O_ads on Ir(111) covered with one monolayer of Co (strain = -4%) was studied in the mean of r²SCAN and BEEF-vdW (remark: may be unconverged), where its Δφ(θ = 1/4 ML) equals 0.56 eV.